First-principles data

With r²SCAN, we obtain for Ir5Pt3Ni2 (Cm) (Cm order with 52% unlike pairs) a mean density of states in a window of roughly ±0.2 eV centred on EF of 1.069 states/eV per atom, an electron spin polarization in an energy window around EF of -10.00 % and a max. atomic spin moment ms of 0.948 μB.
With PBEsol, we obtain for Ti3Si (No. 223) a mean density of states in a window of roughly ±0.2 eV centred on EF of 1.469 states/eV per atom and an elastic constant C44 of 57.21 GPa.
Calculations on La3LuCo4Sn2 (Amm2) (at 3 GPa) with PBEsol yield a mean density of states in a window of roughly ±0.2 eV centred on EF of 0.848 states/eV per atom, an electron spin polarization in an energy window around EF of -7.08 % and a max. atomic spin moment ms of 0.448 μB.
Calculations on Au6Ga (No. 148) with r²SCAN yield a mean density of states in a window of roughly ±0.2 eV centred on EF of 0.276 states/eV per atom.
With HSE06, we obtain for ScPtCuAl (No. 216) a mean density of states in a window of roughly ±0.2 eV centred on EF of 0.378 states/eV per atom and a mean magnitude of the group velocity on the Fermi surface of 6.892 10⁵ m/s.
With AM05, we obtain for V2B (I4/mcm) (at 10 GPa) a mean density of states in a window of roughly ±0.2 eV centred on EF of 0.591 states/eV per atom.
Calculations on Zr3TiAs4 (No. 156) with r2SCAN+SOC yield a mean density of states in a window of roughly ±0.2 eV centred on EF of 0.358 states/eV per atom.
Calculations on Ti2Ta2Nb2C3 (C2/m) with PBEsol yield a mean density of states in a window of roughly ±0.2 eV centred on EF of 0.487 states/eV per atom.
Calculations on Co4AuGa5 (No. 123) with WC yield a mean density of states in a window of roughly ±0.2 eV centred on EF of 0.545 states/eV per atom, an electron spin polarization in an energy window around EF of 15.70 % and a max. atomic spin moment ms of 0.401 μB.
Calculations on TaNb2N3 (No. 71) (at 1.5 GPa) with r²SCAN yield a mean density of states in a window of roughly ±0.2 eV centred on EF of 0.443 states/eV per atom.
With AM05, we obtain for Ag2CuIn2 (No. 12) a mean density of states in a window of roughly ±0.2 eV centred on EF of 0.293 states/eV per atom.
Calculations on MgRh4Al3 (No. 65) (+1.5% biaxial strain in the (001) plane) with MS-PBEl yield a mean density of states in a window of roughly ±0.2 eV centred on EF of 0.178 states/eV per atom.
Calculations on Lu6In2O (No. 225) (-1% biaxial strain in the (001) plane) with r²SCAN yield a mean density of states in a window of roughly ±0.2 eV centred on EF of 0.892 states/eV per atom, an elastic strain energy of 2.142 meV/atom and an average of the two in-plane principal stresses (tension taken as positive) of -1.342 GPa.
Calculations on Cu4AgSn (C2/m) with BEEF-vdW yield a mean density of states in a window of roughly ±0.2 eV centred on EF of 0.281 states/eV per atom.
With PBEsol, we obtain for Ca2Pt2In (No. 71) a mean density of states in a window of roughly ±0.2 eV centred on EF of 0.452 states/eV per atom, a G_VRH of 34.59 GPa, an E_Hill of 91.26 GPa, an isotropic Poisson ratio (VRH) of 0.319, a polycrystalline longitudinal sound velocity of 3.841 km s⁻¹ and a polycrystalline transverse sound velocity of 1.980 km s⁻¹.
With PBEsol, we obtain for VPdAu (No. 47) (-2% uniaxial strain along [001]) a mean density of states in a window of roughly ±0.2 eV centred on EF of 0.752 states/eV per atom, an elastic strain energy of 4.578 meV/atom and a uniaxial stress (tension positive) of -5.106 GPa.
With rSCAN, we obtain for NaFeP (No. 129) (at 1.5 GPa) a mean density of states in a window of roughly ±0.2 eV centred on EF of 0.370 states/eV per atom.
Calculations on VPt3Zn2 (No. 123) (+1.6% biaxial strain in the (001) plane) with BLYP yield a mean density of states in a window of roughly ±0.2 eV centred on EF of 0.549 states/eV per atom.
Calculations on Pd5Ni (C2/m) (on the lattice of Pd5Au) with HSE06 yield a mean density of states in a window of roughly ±0.2 eV centred on EF of 0.575 states/eV per atom, an electron spin polarization in an energy window around EF of -60.62 % and a max. atomic spin moment ms of 1.614 μB.
Calculations on Co2AuSn4 (No. 166) (at 10 GPa) with r²SCAN yield a mean density of states in a window of roughly ±0.2 eV centred on EF of 0.427 states/eV per atom.
Calculations on Au2In4Sn (No. 107) (-3.6% uniaxial strain along [001]) with PBEsol yield a mean density of states in a window of roughly ±0.2 eV centred on EF of 0.438 states/eV per atom, an elastic strain energy of 3.084 meV/atom and a uniaxial stress (tension positive) of -1.097 GPa.
Calculations on Zr2AgNi3In2 (No. 115) (+1.5% uniaxial strain along [001]) with r²SCAN yield a mean density of states in a window of roughly ±0.2 eV centred on EF of 0.635 states/eV per atom, an elastic strain energy of 0.652 meV/atom and a uniaxial stress (tension positive) of 0.943 GPa.
With PBEsol, we obtain for TaC (P-62m) (-3% biaxial strain in the (10-10) plane) a mean density of states in a window of roughly ±0.2 eV centred on EF of 0.620 states/eV per atom, an elastic strain energy of 19.71 meV/atom and an average of the two in-plane principal stresses (tension taken as positive) of -9.673 GPa.
Calculations on Ti2CoNiSi2 (No. 160) with vdW-DF-cx yield a mean density of states in a window of roughly ±0.2 eV centred on EF of 0.684 states/eV per atom.